Simulation summary

Ba3HfTi2O9 (P4/mmm), at 9 GPa / PBEsol (remark: doubtful) / hole eff. mass (directional harmonic avg.) 1.100 m_0
InF3 (Pm-3m), -2.4% biaxial strain in the (001) plane / PBEsol (remark: doubtful) / hole eff. mass (directional harmonic avg.) 1.339 m_0
MgZnTe2 (P-4m2), +0.8% biaxial strain in the (110) plane / PBE / hole eff. mass (directional harmonic avg.) 0.282 m_0 / ΔE vs. the undeformed cell 0.515 meV/atom / average in-plane stress (tensile positive) 0.354 GPa
MgSb2O6 (Cmmm) / PBE+D3(BJ) (remark: doubtful) / hole eff. mass (directional harmonic avg.) 2.184 m_0
In4Se3S (P3m1) / LDA (remark: doubtful: the gap is so narrow that the bands may be inverted) / hole eff. mass (directional harmonic avg.) 0.087 m_0
ScBiH6 (No. 225) / PBEsol / hole eff. mass (directional harmonic avg.) 0.494 m_0 / Hill shear modulus 14.98 GPa / E_Hill 39.89 GPa / elastic stiffness constant C11 113.4 GPa / elastic stiffness constant C12 2.51 GPa
AlB5N5P (No. 38) / PBE+D3 / hole eff. mass (directional harmonic avg.) 0.434 m_0
SiGe5N8 (Pm), +1.5% biaxial strain in the (001) plane, other dimensions held / LDA (remark: doubtful) / hole eff. mass (directional harmonic avg.) 1.499 m_0 / ΔE vs. the undeformed cell 7.314 meV/atom
AlInCu2O4 (No. 10) / PBEsol / hole eff. mass (directional harmonic avg.) 1.085 m_0
AlGa2InAs4 (No. 6), ε_[010] = +2.4%, uniaxial / PBEsol / hole eff. mass (directional harmonic avg.) 0.075 m_0 / ΔE vs. the undeformed cell 3.953 meV/atom / uniaxial tensile stress (negative in compression) 2.219 GPa
In5GaP6 (P-4m2) / PBEsol / hole eff. mass (directional harmonic avg.) 0.129 m_0
Zr3HfO8 (No. 38), ε_[100] = +1%, uniaxial / PBE (remark: doubtful) / hole eff. mass (directional harmonic avg.) 1.204 m_0
RbCsI2 (No. 123) / PBEsol (remark: doubtful) / hole eff. mass (directional harmonic avg.) 1.065 m_0
CdZnS2 (Pm), -0.75% biaxial strain in the (001) plane / PBEsol / hole eff. mass (directional harmonic avg.) 0.363 m_0 / ΔE vs. the undeformed cell 1.124 meV/atom / average in-plane stress (tensile positive) -0.905 GPa
forsterite (magnesium orthosilicate) (No. 62) / r2SCAN / hole eff. mass (directional harmonic avg.) 2.146 m_0
InI (Cmcm), +0.8% uniaxial strain along [010] / rev-vdW-DF2 (remark: doubtful) / hole eff. mass (directional harmonic avg.) 0.277 m_0